DFT results

At the r²SCAN+rVV10 level, H2O adsorbed on a full inhibitor layer of methanesulfonic acid (bound by MeSO3H → CH3SO3* + ½ H2; 6.1 per nm²) on W (110), bare (A = 1.48 nm² per cell) (remark: includes a rearrangement of the surface) shows a change in the cell's dipole moment on adsorption (positive if its positive end points outward) of -0.34 e Å, a change in work function on adsorption of 0.42 eV, a zero-point correction to the adsorption energy of 0.10 eV and a harmonic entropy of adsorption (250 °C, 1 bar) of -154 J/(mol K).
According to RPBE//rev-vdW-DF2, CH₃CHCH* → CH₃CCH* + H* on the Si-terminated tetragonal MoSi₂(112) surface (remark: the surface itself rearranges; the saddle is mainly another motion than the bond's breaking) has an activation barrier from the adsorbed reactant of 1.92 eV.
According to r²SCAN-D4//PBE0-D3(BJ), the gas-phase reaction [ZnMe(OH)]2 → 2 ZnMe(OH) (remark: not checked against measurements) has a dissociation enthalpy at 298 K of 137.1 kJ/mol.
At the r²SCAN+rVV10 level, the reaction O-H* + Hf(NMe2)4 → O-Hf(NMe2)3* + HNMe2 (Hf(NMe2)4 = tetrakis(dimethylamido)hafnium) at a full inhibitor layer of butanethiol (bound by BuSH + OH* → C4H9S* + H2O; 5.2 per nm²), less one molecule per cell, on amorphous InGaZnO4 with 6.9 OH per nm² (1.16 nm² cell) (remark: a surface atom is drawn up, over an unknown barrier; an unconfirmed saddle; one patch of a glass that a learned potential made; the slab has a lower form) shows a reacting H-N distance at the transition state of 1.34 Å, a reacting Hf-O distance at the transition state of 2.21 Å, a reacting O-H distance at the transition state of 1.18 Å and a reacting Hf-N distance at the transition state of 2.26 Å.
At the HSE06 on r²SCAN geometries level, an O atom (bonded to 3 In, 1 Ga and 1 Zn; to 2 In, 1 Ga and 1 Zn without the defect; 2.77 Å from the defect) at an O vacancy holding one H (charge -1; as H on metal; the missing O was bonded to 3 In; nearest metals In at 1.5 Å, In at 2.2 Å, Ga at 2.5 Å, In at 2.7 Å and In at 3.5 Å) in a-InGaZnO (In:Ga:Zn = 3:1:2) (remark: such values missed their lab check; a learned potential made the glass; it may ionize in a larger cell; metals trap two of the electrons, and in HSE06 such forms are almost never as stable as charge +1; includes a lasting rearrangement of the glass) shows a quadrupole coupling C_Q of ¹⁷O of -3.21 MHz.
According to PBEsol on r²SCAN geometries, a single Mo interstitial in borosilicate glass containing four B per 15 Si atoms (defect charge +1, ensemble average over cells) (remark: not checked against measurements; the glass is a bond-switching model) has a barrier to migrate 10 Å from its lowest site of 0.61 eV.
According to ωB97M-V//ωB97X-D3(BJ), the gas-phase ion-pair formation e⁻ + ZrF4(NMe3) → ZrF3(NMe3)⁺ + F⁻ + e⁻ (remark: not checked against measurements) has a thermochemical threshold energy at 0 K of 8.97 eV.
At the scalar-relativistic MP2 level, the boron–cesium neutral-atom pair in isolation (pair energy minus the sum of the isolated-atom energies, lowest state found) (remark: not checked against measurements) shows an interaction energy (2 Å apart) of 1.008 eV, an interaction energy (2.2 Å apart) of 0.002 eV and an interaction energy (2.4 Å apart) of -0.542 eV.
At the r²SCAN-D4//ωB97X-D3(BJ) level, the gas-phase dissociative ionization e⁻ + tmeda → CH2NMe2⁺ + CH2NMe2 + 2 e⁻ (parent molecule: tetramethylethylenediamine) shows a thermochemical threshold energy at 0 K of 8.33 eV.
According to r²SCAN+rVV10, the reaction O-H* + Zr(NEtMe)4 → O-Zr(NEtMe)3* + HNEtMe (first ligand exchange) on hydroxylated m-ZrO₂(-111) with 4.5 bridging OH groups per nm² (A = 1.33 nm² per surface cell) (remark: this method missed its lab check on barriers) has an overall barrier (largest rise from any state to a later one, desorption included) of 0.66 eV.
At the PBE0-D3(BJ)/SMD//B3LYP-D4 level, Si–Cl hydrolysis of Si(OH)₃-Cl (aqueous, HF-assisted) (3 more waters included explicitly, 1 mol dm⁻³ etchant, proceeds directly with no adduct) (remark: this method missed its lab check) shows a Gibbs energy barrier at 25 °C (largest rise from the reactants or any minimum reached first) of 53.9 kJ/mol and a log10 of the Eyring rate per bond in s⁻¹ (25 °C, 1 mol/L of etchant) of 3.4.
At the PBE0-D3(BJ)//ωB97X-D3(BJ) level, the gas-phase dissociative ionization e⁻ + InMe2(OAc) → InMe(OAc) + CH3⁺ + 2 e⁻ (remark: not checked against measurements) shows a thermochemical threshold energy at 0 K of 12.67 eV.
According to LAK ΔSCF on r²SCAN geometries, a hydroxyl's O at interstitial H (charge -1; with two electrons trapped on metals) in a-InGaZnO (In:Ga:Zn = 1:3:6) (remark: a learned potential made the glass; some sites may ionize in a larger cell; some sites include a lasting rearrangement of the glass; most sites are probably less stable than at charge +1) has a scatter (1σ) of the core-level O 1s binding-energy shift (over 16 sites) of 0.60 eV.
At the PBEsol ΔSCF on r²SCAN+rVV10 geometries level, a surface Ni atom (bonded to 6 Si; 1.4 Å below the surface's top heavy atom; one of 4 alike) of pristine (010) facet of Pnma NiSi (smallest lattice constant b) (remark: its lab check passed, but had no case like this; the thin slab distorts; the surface is metastable, as it has a lower form) shows a core-level Ni 2p3/2 binding-energy shift (relative to the substrate's own line) of -0.24 eV.
At the optB88-vdW//rev-vdW-DF2 level, the reaction Rh(CH2CHCH2)(CO)2(g) + 5/2 chd(g) → Rh(s) + 5/2 C6H6(g) + CH3CHCH2(g) + 2 CO(g) + 2 H2(g) (chd: 1,3-cyclohexadiene) (remark: this method missed its lab check, putting depositions too far uphill) shows an electronic reaction energy of 0.06 eV, a reaction free energy with each gas at 1 bar (200 °C) of -2.84 eV, a reaction free energy with each gas at 1 bar (300 °C) of -3.34 eV and a reaction free energy with each gas at 1 bar (400 °C) of -3.85 eV.
At the r2SCAN level, interstitial H in zinc-blende ZnSe in F-43m (charge +1, C3v symmetry) shows a bond length H-Se (at the defect, 64-site cell, one k-point) of 1.473 Å and a net spin moment of 0 μB.
According to ωB97M-V//ωB97X-D3(BJ), gaseous CF3Br (name: bromotrifluoromethane) has a C 2p share of the extra electron's orbital in the relaxed anion of 27 %, a C 2s share of the extra electron's orbital in the relaxed anion of 24 %, a Br 4p share of the extra electron's orbital in the relaxed anion of 21 %, a F 2p share of the extra electron's orbital in the relaxed anion of 20 %, a share of the extra electron's orbital in the relaxed anion that lies outside the free atoms' occupied shells of 7 % and a root-mean-square radius of the extra electron's orbital in the relaxed anion of 1.7 Å.
According to ωB97X-D3(BJ), gaseous SnH3(OiPr)⁺ (doublet, cation of: trihydrido(isopropoxo)tin) has a Sn-H distance (center to ligand) of 1.684 Å, a Sn-O distance of 2.145 Å, a smallest H-Sn-H angle of 117 degrees, a largest H-Sn-H angle of 119 degrees, a smallest H-Sn-O angle of 97 degrees and a largest H-Sn-O angle of 100 degrees.
According to r2SCAN, the nitrogen recoil atom in N₄Si₃ (β-Si₃N₄, site off the C_3 axes, CN = 3 (Si), 182-atom cell, T = 0 K, E_PKA = 27.1 eV, initial velocity ∥ [-0.28 -0.4 0.68 1], 27° from a PKA→neighbor bond, impact parameter b = 0.5 Å to N at 2.8 Å along the path, one MD run) (remark: not checked against measurements) has a potential energy over the perfect crystal's (at the trajectory's highest frame) of 20.25 eV.
According to ωB97M-V/SMD//B3LYP-D4, the aqueous cleavage of the Ge-H bond of GeH(GeH3)2-H (a cluster model of germanium) by HF2⁻ (6 further explicit waters, etchant at 1 mol/L, direct path with no adduct) (remark: this method missed its lab check) has a Gibbs energy of the reactant complex relative to the separated reactants (25 °C) of 31.5 kJ/mol, a Gibbs energy of the transition state relative to the separated reactants (Ge-F forms, Ge-H breaks and H transfer, 25 °C) of 135.9 kJ/mol and a Gibbs energy of the product complex relative to the separated reactants (25 °C) of 21.4 kJ/mol.
According to HSE06 on r²SCAN+rVV10 geometries, a 5-layer stack of InSe in AbbA BccB CaaC AbbA BccB stacking (stacking sequence read from the bottom up, capital letters denote anions) (remark: not checked against measurements; rough at this method's coarser settings) has a mean electrostatic potential at layer 2's atoms minus layer 1's (from the bottom) of 14.6 mV, a mean electrostatic potential at layer 3's atoms minus layer 2's (from the bottom) of 1.8 mV, a mean electrostatic potential at layer 4's atoms minus layer 3's (from the bottom) of -0.1 mV and a mean electrostatic potential at layer 5's atoms minus layer 4's (from the bottom) of -13.4 mV.
According to r²SCAN on HSE06 geometries, Al on La's site in hexagonal La2O3 in P-3m1 (charge +1, spin 1/2, about Cs symmetry, nucleus: La with 7 O at 2.35 to 2.74 Å, 2.74 Å from the atom with the most spin, mean of 2 alike) has a net spin on the atom (in its Voronoi cell) of -0.006 electrons.
According to HISS, interstitial H near the interface of Al2O3 on As-terminated In0.5Ga0.5As(001) (1.2 Å into the In0.5Ga0.5As from interface 2, the lower As-terminated (001) face of In0.5Ga0.5As against Al2O3, bonded to 1 As at charge +1, bonded to 1 As at charge -1, Fermi level at the VBM of In0.5Ga0.5As, against H2 molecules) (remark: one site in one model; not checked against measurements) has a formation energy (charge +1) of -0.94 eV and a formation energy (charge 0) of 0.22 eV.
At the HSE06 level, O-site F in amorphous In-Zn mixed oxide ([In]:[Zn] = 5:1) (O site with d(O–Zn) = 1.90 Å and d(O–In) = 2.09, 2.22 Å in the defect-free cell) (remark: a learned potential made the glass; not checked against measurements; one site in one model) shows a reaction energy of filling the O vacancy (negative if favourable) (from ½F2, charge 0 when empty and +1 when filled, Fermi level at the conduction band minimum) of -6.47 eV and a reaction energy of filling the O vacancy (negative if favourable) (from ½F2, charge +2 when empty and +1 when filled, Fermi level at the conduction band minimum) of -3.47 eV.